Compound; Symmetry; Case; Method; Remark; Result
rhombohedral Pt3Ba2O8; R-3m; -; DFT-LDA; -; "ρ_calc 8.309 g/cc; mean nearest-neighbour (NN) spacing 2.093 Å; lattice parameter a 6.378 Å; c-axis lattice parameter 16.81 Å; mean Ba–neighbor distance (6 nearest neighbors) 2.602 Å"
trigonal Ti2ZrN3; P-3m1; -; r2SCAN+rVV10; -; electronic density of states near the Fermi level (within about 0.4 eV) 0.379 states/eV per atom
monoclinic Mo2W3Hf3N8; Pm; -; DFT-LDA; -; enthalpy of formation -1.19 eV atom⁻¹
triclinic ordered Ga0.5Al0.5P; P1; neutral P vacancy (VP) (site 2 of 4), calculated in a cell of 32 atoms; DFT (PBEsol); -; "average outward relaxation of the first-neighbor shell around the defect -0.240 Å; displacement d_max of the most displaced host atom 0.325 Å"
rhombohedral ordered Cd0.5Hg0.5Se0.5Te0.5(11-20) slab; R3m; 8.9-Å-thick slab; DFT (PBEsol); -; EA 4.27 eV
tetragonal ordered MgS0.8Te0.2(100) slab; I-4m2; 8.3-Å-thick slab; DFT (PBEsol); -; "mean nearest-neighbour (NN) spacing 2.431 Å; slab thickness between the outermost nuclei 6.944 Å; shortest interatomic distance d_min 2.378 Å"
orthorhombic NbTiO4(100) slab; Cmmm; 13.2-Å-thick slab; DFT (PBEsol); -; work function Φ 4.82 eV
rhombohedral tricalcium silicate; -; N atom occupying an O lattice site (NO) (site 6 of 9), 1 out of 15; DFT (PBEsol); -; energy of substitution 5.54 eV
orthorhombic NbVS4; Cmmm; -; vdW-DF-cx; doubtful: it includes the strain energy of another functional's geometry; enthalpy of formation -1.06 eV atom⁻¹
monoclinic VTaO5; P21/m; 2D sheet, 2L; HSE06 hybrid DFT; -; E_vac − E_VBM 9.63 eV
orthorhombic IrVWHfO8; Pmmm; -; DFT (PBEsol); -; magnetization M 0.18 μB/atom
FeNiB2; Pmn21; -; DFT (PBEsol); -; calculated band-gap energy 0.00 eV
epsilon-InAu3(100) slab; -; 4.7-Å-thick slab; DFT (PBEsol); -; work function Φ 4.74 eV
rhombohedral MnNi(10-10) slab; R-3m; 7.7-Å-thick slab; DFT (PBE); doubtful: it includes the strain energy of another functional's geometry; specific surface energy 3.13 J/m2
ordered Sb2Se2.5S0.5; -; 2D sheet; DFT (PBE); -; EA 4.37 eV
trigonal ordered Mg0.5Zn0.5S0.5Se0.5(11-20) slab; P3m1; 16.1-Å-thick slab; DFT (PBE); -; EA 3.80 eV
AuPdZn2; Fm-3m; (110) surface, 6.6 Å film; r2SCAN meta-GGA; -; specific surface energy 1.09 J/m2
cubic ordered Sc2Mg0.5Zn0.5O4; F-43m; -; DFT (PBEsol); -; "ρ_calc 3.981 g/cc; mean nearest-neighbour (NN) spacing 2.044 Å; lattice parameter a 8.721 Å; mean Zn–neighbor distance (4 nearest neighbors) 2.018 Å; mean Mg–neighbor distance (4 nearest neighbors) 2.026 Å"
tetragonal Pb3CdS2Se2; I4/mmm; -; r2SCAN+rVV10; doubtful: it includes the strain energy of another functional's geometry; mixing energy relative to Pb2SSe and Cd2SSe in the P4/mmm structure 27.05 meV per atom
Zr3Ga2; P4/mbm; (100) surface, 3.6 Å film; DFT (PBEsol); -; work function Φ 3.86 eV
rhombohedral AlLiPI; R3m; Mg atom occupying a Li lattice site (MgLi), 1 out of 7; PET-MAD-S 1.6 (machine-learned potential); -; energy of substitution -1.14 eV
rhombohedral ordered In0.5Ga0.5Se; R3m; 2D sheet, 1-layer; DFT-LDA; doubtful; E_vac − E_VBM 6.20 eV
trigonal HfSSe; P3m1; 2D sheet, 4L; PBE+D3(BJ); doubtful; E_vac − E_VBM 5.73 eV
trigonal GaIrTh; P31m; Cu atom occupying an Ir lattice site (CuIr) (next to 3 Ga and 6 Th), 1 out of 9; r2SCAN meta-GGA; -; "lattice parameter a 7.220 Å; c-axis lattice parameter 4.094 Å; average distance from the impurity site to the 9 nearest atoms 2.949 Å; volumetric strain based on volume per atom -0.031 %"